Computed values

Formula & Space group & Theory & Absorptive part ε_2 of the interband dielectric function averaged from 800 to 2500 nm \\
\hline
Ti4Ir3Cu & Fmmm, #69 & r2SCAN & 44 \\
CaAuIn & Pnma & r2SCAN & 38 \\
RhSi4As4 & P1, #1 & r2SCAN & 13 \\
Sc3MoB7 & Cmcm, #63 & r2SCAN & 28 \\
Dy12Re5C15 & P-62m, #189 & r2SCAN & 13 \\
Sr2In4Ga3Al & P-4m2 & r2SCAN & 24 \\
Sc6FeAs2 & P-62m, #189 & r2SCAN & 29 \\
La8Sb4AsTe3 & R-3m, #166 & r2SCAN+rVV10 & 0.92 \\
Sc3Cu4Sn4 & Immm, #71 & r2SCAN & 24 \\
Zr4GeP & P4/mcc, #124 & r2SCAN & 34 \\
Zr2Co3Sn & P63/mmc, #194 & r2SCAN & 50 \\
LaPtAlSi2 & I4mm, #107 & r2SCAN & 25 \\